{"compound": "metal-insulator-metal stack of monoclinic (010) HfO₂ with (001) TiN electrodes and an additional oxygen dose of 3.7 × 10¹⁴ atoms/cm²", "system": "Hf atom (bonded to 6 O at 1.98 to 2.29 Å; bonded to the added O; 3.0 Å into the monoclinic HfO2(010) from the electrode's outer plane) at interstitial O (2.0 Å into the monoclinic HfO2(010) from the electrode's outer plane) in a stack", "method": "PBEsol ΔSCF on r²SCAN geometries", "remark": "atoms' shifts narrowly missed their lab check; one small model of the interface; includes a wider rearrangement of the stack; the oxide's binding energies are probably too high", "ΔEB(Hf 4f) relative to HfF₄ vapor (solid referred to the Fermi level, vapor to the vacuum level) [eV]": -8.74}
{"compound": "amorphous indium-gallium oxide (3:1 In:Ga)", "system": "O atom (bonded to 3 In; 1.78 Å from the defect) at interstitial H (charge +1; as a hydroxyl; nearest metals In at 2.5 Å, In at 2.6 Å, In at 2.8 Å, In at 2.9 Å and In at 2.9 Å)", "method": "HSE06 on r²SCAN geometries", "remark": "such values missed their lab check; a learned potential made the glass", "C_Q(¹⁷O) [MHz]": 3.62}
{"compound": "cubic boron nitride", "system": "C_{B} defect, charge -1, C relaxed off the site", "method": "DFT (r2SCAN)", "on-site force constant of C along the softest direction [eV/Å²]": 29.8, "middle eigenvalue of the on-site force-constant matrix of C [eV/Å²]": 44.8, "maximum principal value of the onsite force-constant tensor Φii of the carbon atom [eV/Å²]": 45.6}
{"compound": "Nb₅GaSn₂", "space_group": "No. 140", "system": "r2SCAN structure", "method": "DFT (r2SCAN)", "ρ₀λ product along a (constant mean free path approximation) [×10⁻¹⁶ Ω m²]": 27.2, "resistivity–mean free path product for transport along c, constant-λ approximation [×10⁻¹⁶ Ω m²]": 15.4, "ρλ product (constant mean free path, from the direction-averaged conductivity) [×10⁻¹⁶ Ω m²]": 21.7}
{"compound": "DB_Si (back-bonded to 1 Ge + 1 O + 1 Si) in the near-interface region of SiO₂/Si₀.₅Ge₀.₅(001) with Si₀.₅Ge₀.₅ strained in plane to Si", "system": "0.7 Å into the Si0.5Ge0.5 from interface 2, total charge +1, reaction: among the atoms of Si-H + H in a bond of the channel, a step that breaks Si-H and Si-H and forms Si-Si and H-H", "method": "HISS", "remark": "one path at one site in one model; a more direct path may be much lower; the H2 is bound to the site; the same calculation in HSE06 missed its lab check", "Ea (forward) [eV]": 1.32, "reverse barrier [eV]": 0.86}
{"compound": "bare (100) surface of TiN", "system": "ordered monolayer of the thiol C10H5F17S (R-SH → RS* + ½ H2, R = 1H,1H,2H,2H-perfluorodecyl), 3.74 molecules per nm², 2 per cell", "method": "rev-vdW-DF2", "number of gauche defects in the chains [per cell]": 0, "mean count of surface attachment bonds [per molecule]": 2, "mean bonding distance between sulfur in the molecule and titanium in the surface [Å]": 2.63}
{"compound": "an isolated pair of neutral Ga and Pb atoms", "system": "lowest electronic state found, head-on collision, by centre-of-mass energy", "method": "scalar-relativistic Hartree-Fock", "remark": "not checked against measurements", "distance of closest approach r0 at E = 300 eV [Å]": 0.931, "distance of closest approach r0 at E = 1000 eV [Å]": 0.685, "distance of closest approach r0 at E = 3000 eV [Å]": 0.504}
{"compound": "amorphous SiO₂ with a surface Si-CH₃ density of 4.1 nm⁻²", "system": "etch step (*O)2Si(CH3)2 + HF(g) + H2O(g) → (*O)SiF(CH3)2 + *OH + H2O(g) (HF breaking the Si-O back bond, with H2O as the proton's relay), at the Si that starts bonded to O at 1.64, O at 1.65, C at 1.84 and C at 1.85 Å, whose 1.65 Å bond breaks, 1.45 nm² cell", "method": "HSE06-D3(BJ)//r²SCAN+rVV10 with a CCSD(T) cluster correction", "remark": "not checked against measurements; may include the release of crowding strain; one patch of a glass that a learned potential made; one site of one small amorphous model", "energy of reaction for infinitely separated reactants and products [eV]": -0.60, "E(adsorbed products) − E(separated reactants) [eV]": -0.76}